polar o-phase (Pca21) Hf0.5Zr0.5O2 (011) film with 4 layers of metal ions and vacuum on both sides, polar axis c, Hf and Zr in alternate planes, 1×2 cell, with 1 × (O²⁻ added on the positive face and O²⁻ taken off on the negative face) per 75 Å² cell, faces named by its polarization as cut / r2SCAN on r2SCAN+rVV10 geometries (remark: not checked against measurements; the film left that phase as it relaxed, and what it became depends on the search) / slab energy in excess of the bulk crystal divided by the total area of both surfaces: 1.489 J/m^2 / ΔE_tot w.r.t. the bulk P21/c phase: 925.4 meV per cation / per-pair energy of adding charges to the surfaces of the bare film (negative means energetically favourable): -2.708 eV / vacuum-level shift on going from the negatively to the positively polarised face: 0.74 eV
amorphous In-Ga mixed oxide with a molar In-to-Ga ratio of 1:2, In atom (bonded to 5 O; 3.06 Å from the defect) at interstitial H (charge +1; as a hydroxyl; nearest metals Ga at 2.3 Å, In at 2.5 Å, Ga at 2.7 Å, Ga at 2.8 Å and In at 3.1 Å) / LAK on r2SCAN geometries (remark: such values missed their lab check, which had only other elements; a learned potential made the glass) / ¹¹⁵In quadrupolar coupling constant C_Q: 296 MHz
B-segregated Mo(110)/TiN(001) coincidence interface, one solute atom per 0.84 nm², with TiN strained -1.9% and -4.1% to fit a 12:10 surface-cell match at 26.2° rotation / r2SCAN (remark: not checked against measurements; an idealized interface, with no sites tried inside the TiN; the fracture surfaces are metastable) / surface segregation energy of an interstitial solute from bulk Mo onto the TiN fracture surface (< 0 when bound): 0.08 eV
LaRhSi (P2_13), r2SCAN-optimized geometry / r2SCAN + Boltzmann transport with a constant mean free path (remark: this method missed its lab check) / 295 K Hall concentration (unsigned, from the mean Hall coefficient): 0.592 ×10²² cm⁻³ / Hall mobility per nm of mean free path at 295 K: 2.79 cm²/(V s)
formation of cyclo[CCCCHCHCH]* and C2* from cyclo[C(CC)CCCHCHCH]* on the Ru(10-15) facet / harmonic transition-state theory on rev-vdW-DF2 (remark: this method missed its lab check on barriers) / log10(kf/s⁻¹) at 200 °C: -0.3 / log10(kf/s⁻¹) at 300 °C: 2.2 / log10(kf/s⁻¹) at 400 °C: 3.9 / log₁₀(k_−1/s⁻¹), reverse step, per site with θ = 1 for each reacting adsorbate, T = 300 °C: 1.7
non-crystalline In–Ga–Zn oxide with [In]:[Ga]:[Zn] = 1:2:1, O atom (bonded to 2 In and 1 Ga; 3.76 Å from the defect) at an O vacancy holding one H (charge +1; as H on metal; the missing O was bonded to 1 In, 1 Ga and 1 Zn; nearest metals Ga at 1.8 Å, In at 2.1 Å, Zn at 2.5 Å, Ga at 2.8 Å and Zn at 3.4 Å) / r2SCAN (remark: such values missed their lab check; a learned potential made the glass) / ¹⁷O C_Q: 5.55 MHz / quadrupolar asymmetry: 0.07
aqueous [Ti(SO3)(OH)2(H2O)2], distorted octahedral, singlet, ligand bound by 2 O; ligand, in any protonation state: sulfite / B3LYP-D4/C-PCM with no outer waters / maximum harmonic vibrational wavenumber: 3824 cm^-1
CHNH2 adsorbed on the NiSi (010) facet terminated by nickel and silicon (b axis shortest, c axis longest) / rev-vdW-DF2 (remark: this method missed its lab check) / E_f [CH4(g)/NH3(g)/H2(g) reference]: 0.41 eV
Al(111) + 14.5 Cl/nm² (adsorbed on the bare surface), reaction 1/2 Cl2(g) → Cl(surface), 0.83 nm² surface cell / RPBE//r2SCAN+rVV10 (remark: r2SCAN+rVV10 missed its lab check; a rebuilt layer, which a real surface needn't reach) / average reaction energy from zero to this coverage: -1.85 eV / average ΔE of reaction over the coverage range from 10.9 per nm² to the present coverage: -1.78 eV
polar orthorhombic (space group No. 29) HfO2 with Si on 6.25% of cation sites and uncompensated V_O on 3.12% of the O sublattice, zero stress, single Hf30Si2O62 SQS cell, homogeneous polarization switching with polar and spacer layers interchanged / PBEsol (remark: not checked against measurements) / ferroelectric switching energy barrier: 66.6 meV per formula unit / energy offset of the reversed-polarization state from the starting state, without dopant migration: 48.4 meV per formula unit / ½ΔP on switching, c-axis component: 43.8 μC cm⁻²
gas-phase reaction GeMe3(NMe2) → GeHMe3 + MeN=CH2 / ωB97M-V//PBE0-D3(BJ) (remark: not checked against measurements) / enthalpy of activation at 298 K (one step): 336.6 kJ/mol / Δ‡G (one step, 298 K, 1 bar): 336 kJ/mol / Δ‡G (one step, 500 K, 1 bar): 336 kJ/mol / Δ‡G (one step, 700 K, 1 bar): 336 kJ/mol
quartz (silica) (P3_221), pair made of interstitial F and a Ge-on-Si substitution, charge 0, spin 1/2, about C1 symmetry, nucleus: Ge with 4 O at 1.72 to 1.97 Å and 1 F at 1.82 Å, part of the defect, 1.97 Å from the atom with the most spin / PBEsol on HSE06 geometries (remark: HSE06, which gave the structure, may spread the hole too far) / CQ(⁷³Ge): -33.2 MHz / spin density integrated over the atom's Voronoi cell: -0.008 electrons
short-circuited W(110)/Hf0.5Zr0.5O2(001)/W(110) capacitor with a polar Pca2_1 film, 8 cation planes thick, ordered alloy, bcc W strained to fit the film, abrupt single-domain model, polarization counted from cubic fluorite, with 1/6 O removed for each outermost cation at its top interface, polarized away from the top interface / r2SCAN+rVV10 (remark: the same calculation in HSE06 missed its lab check) / electron barrier Φe at the interface with negative bound polarization charge: 1.57 eV / electron Schottky barrier height with polarization pointing toward the interface: 1.91 eV / Φp (P pointing away from the interface): 3.05 eV / EF − EV at the interface that the polarisation points towards: 2.71 eV
amorphous In-Ga-Zn oxide (In:Ga:Zn = 3:1:2), In atom (bonded to 5 O; 2.89 Å from the defect) at interstitial H (charge -1; as a hydroxyl; nearest metals Zn at 2.4 Å, Zn at 2.4 Å, Zn at 2.5 Å, In at 2.8 Å and In at 2.9 Å) / LAK on r2SCAN geometries (remark: such values missed their lab check, which had only other elements; a learned potential made the glass; metals trap two of the electrons, and in HSE06 such forms are almost never as stable as charge +1) / ¹¹⁵In quadrupolar coupling constant C_Q: -264 MHz
substitutional Mn on Sc sites at the Σ5 (210)[001] STGB in L1₂ Al3Sc, GB solute coverage = 2.68 atoms nm⁻² / LDA + Landauer transport (remark: the same calculation in r2SCAN missed its lab check on pure metals' clean boundaries; what a magnetic solute adds depends strongly on the functional; may not be converged) / spin-up RA product: 4.05 fΩ m² / specific resistance, ↓ spin channel only: 3.73 fΩ m²
clean (110) facet of Mo, reaction MoO2Br2 → MoO2Br* + Br* at a full inhibitor layer of acetic acid (bound by AcOH → C2H3O* + O* + ½ H2; 3.9 per nm²), 1.54 nm² supercell / r2SCAN+rVV10 (remark: an unconfirmed saddle) / Bader charge of the reacting Br atom at the transition state: -0.52 e
w-Al0.67Sc0.33N:(Zn,O) with Zn substituting 2.08% of cations and O substituting 2.08% of anions, no applied stress, one SQS realization with cell contents Al31Sc16ZnN47O / PBEsol / √(C33^D/ρ): 8.33 km s⁻¹
bixbyite In2O3 (Ia-3), B on In's site, on the 24d site with 6 O neighbours at a mean 2.19 Å / r2SCAN with HSE06 band edges + a polaron self-interaction correction (remark: the carriers may be the host's own; a charge may not be stable; the host's gap may be too narrow; the carriers probably lie mostly on the host's atoms) / double donor level (2+/+) above Ev: 0.93 eV / double donor level (2+/+) below Ec: 1.68 eV
process SiH2FI(g) + e⁻ → SiHFI(g) + H⁺(g) + 2e⁻ / ωB97M-V//ωB97X-D3(BJ) (remark: not checked against measurements) / thermochemical threshold Eth(0 K): 17.34 eV
OSG network (SiCOH) of composition Si22C22O33H66 with as many CH3 groups as silicon atoms, reaction Si-O + HBr → Si-Br + H-O of one molecule with one Si-O bond, transition state for one representative 1.63 Å bond, attacked Si coordinated to 3 O and 1 C, leaving O coordinated to 2 Si at 148° to that bond / r2SCAN+rVV10 (remark: the glass is a bond-switching model) / distance between the attacked Si and the leaving O: 2.10 angstrom / distance between the attacked Si and the Br of the molecule: 2.48 angstrom / distance between the Br of the molecule and the transferred H: 2.45 angstrom / leaving O–transferred H separation: 0.98 angstrom
bare C54-TiSi2(001), N atom (bonded to 2 H, and to Si and Ti of the surface) of intact adsorbed NH2, coverage 0.64 per nm² / RPBE ΔSCF on r2SCAN+rVV10 geometries (remark: its lab check passed, but had no case like this; the thin slab distorts; the surface is metastable, as it has a lower form) / EB(N 1s) (EF = 0, calibrated to one experimental line): 398.84 eV
Pt (platinum) (Fm-3m), free-standing (111) nanofilm (thickness 4.98 nm), 22 ML thick / PBEsol (remark: this method missed its lab check on elements' work functions) / work function: 5.83 eV
low-density amorphous InGaZnO4 (5.24 g/cm³), Ga atom (neighbours O at 1.85, 1.86, 1.86 and 1.94 Å; nearest metal Ga at 3.03 Å; 6.12 Å from the defect) at an O vacancy holding one H (charge 0; as H on metal; the missing O was bonded to 2 Ga and 1 Zn; nearest metals Ga at 1.7 Å, Ga at 1.8 Å, Zn at 3.1 Å, Zn at 3.4 Å and In at 3.8 Å) / r2SCAN (remark: not checked against measurements; a learned potential made the glass; this method's Ga and In couplings were 30 to 70% too small in two measured radicals; the isotropic part lacks core polarization; this form is never the stable one in HSE06) / Fermi contact term of the ⁶⁹Ga nucleus: 41.5 MHz / gallium-69 principal hyperfine value of least magnitude: 39.4 MHz / principal value of A(⁶⁹Ga) with the second-largest magnitude: 39.5 MHz / principal value of A(⁶⁹Ga) with the largest magnitude: 45.7 MHz
thermal ALD of TiAl on Al-terminated γ-TiAl(110) from Ti(N(CH3)2)3Cp, then Al(CH3)3, doses: 10 Pa for 2 s then 100 Pa for 10 s, with 5 s purges / a mean-field microkinetic model on optB88-vdW//rev-vdW-DF2 (worse than guessing on published processes) (remark: this model missed its lab check; the model has no sink for the precursor's carbon, so any that stays limits growth; the cycles deposit an excess of the co-reactant's metal, with solid C favoured; the co-reactant alone keeps depositing its own metal) / net growth per cycle (GPC) of Al at 400 °C: 2.7 atoms/nm² / net growth per cycle (GPC) of Ti at 400 °C: 0.00 atoms/nm²
WOCl4 + SiCl3 → WOCl3 + SiCl4 (abstraction, gas phase) / ωB97M-V//ωB97X-D3(BJ) (remark: this method missed its lab check on transition metals' reaction enthalpies; strong spin-orbit coupling is left out) / ΔHr(T = 298 K): -194.1 kJ/mol / reaction Gibbs free energy (T = 100 °C, p = 1 bar): -196.9 kJ/mol / reaction Gibbs free energy (T = 200 °C, p = 1 bar): -197.3 kJ/mol / reaction Gibbs free energy (T = 300 °C, p = 1 bar): -197.6 kJ/mol / reaction Gibbs free energy (T = 400 °C, p = 1 bar): -197.9 kJ/mol
AlN with 33.3% cation-site Sc doping in the layered-hexagonal (h-BN-type) phase, layers held planar, no applied stress, one SQS realization with cell contents Al32Sc16N48 / r2SCAN+rVV10 / mean Bader charge on Al atoms: 2.51 e / mean Bader charge on Sc atoms: 1.88 e / mean Bader charge on N atoms: -2.30 e
aqueous cleavage of the Ge-S bond of Ge(OH)3-SGeH3 (a cluster model of sulfur-passivated germanium) by H3PO4, 3 additional explicit H₂O, etchant at 1 mol L⁻¹, associative reaction path / ωB97M-V/SMD//B3LYP-D4 (remark: this method missed its lab check) / Gibbs free energy of the reactant complex relative to the separated reactants at 25 °C: 28.4 kJ/mol / Gibbs free energy of the first transition state (Ge-O bond formation and H transfer) relative to the separated reactants at 25 °C: 66.0 kJ/mol / ΔG(INT) vs. separated reactants (adduct, 25 °C): 22.5 kJ/mol / ΔG(separated reactants → TS2) for Ge–S bond cleavage with transfer of hydrogen at 25 °C: 85.2 kJ/mol / G_rel of the product complex (25 °C, reference: infinitely separated reactants): 34.2 kJ/mol
amorphous Al2O3 with 7.2 F atoms/nm², Al atom (bonded to 3 Cl, and to F of the surface) of intact adsorbed AlCl3, at a coverage of 0.90/nm² / HSE06 ΔSCF on r2SCAN+rVV10 geometries (remark: its lab check passed, but had no case like this; one small patch, and a learned potential made the glass; the surface is metastable, as it has a lower form; its calibration, in a metal, may not carry over; a bond of the surface opens) / Al 2p3/2 binding energy (referenced to the vacuum level of the adsorbate-free surface, calibrated to one measured line): 81.72 eV
gaseous Sb(OEt)3, name: triethoxoantimony / binary-encounter-Bethe (BEB) theory on Hartree-Fock orbitals with an ωB97M-V threshold (remark: not checked against measurements) / electron-impact ionisation rate coefficient for Maxwellian electrons at kT = 2 eV: 3.5e-16 m³/s / electron-impact ionisation rate coefficient for Maxwellian electrons at kT = 3 eV: 3.3e-15 m³/s / electron-impact ionisation rate coefficient for Maxwellian electrons at kT = 5 eV: 2.4e-14 m³/s / electron-impact ionisation rate coefficient for Maxwellian electrons at kT = 10 eV: 1.4e-13 m³/s
monoclinic P21/c ZrO2 with 12.5% of the cation sites substituted by Ta and 3.12% left vacant for charge compensation, no applied stress, one SQS realization with cell contents Zr27Ta4O64 / PBEsol (remark: not checked against measurements) / smallest pseudocubic lattice constant: 5.108 angstrom / middle pseudocubic lattice parameter: 5.195 angstrom / maximum pseudocubic lattice parameter: 5.269 angstrom
SiH2CH2CHCH2/NiSi2(111) (Si-terminated) / rev-vdW-DF2 / net Bader charge of the adsorbate: -0.99 e / adsorbate-induced work function change, one adsorbate per 1.15 nm²: -0.32 eV / upper end of the adsorbate's harmonic vibrational spectrum: 2963 cm^-1
rutile-structured TiO2 with Sc-for-Ti and Cl-for-O substitutions (2 and 2, respectively, per 8-f.u. supercell), lowest arrangement found, stress-free, space group Imma, the ideal rutile cell's axes a ≤ b / PBEsol (remark: the same calculation in PBEsol on the r2SCAN+rVV10 structure missed its lab check; its symmetry isn't settled) / optical dielectric constant ε_opt (E ∥ a): 6.21 / electronic dielectric constant ε∞ along b: 6.21 / high-frequency dielectric constant along c: 6.97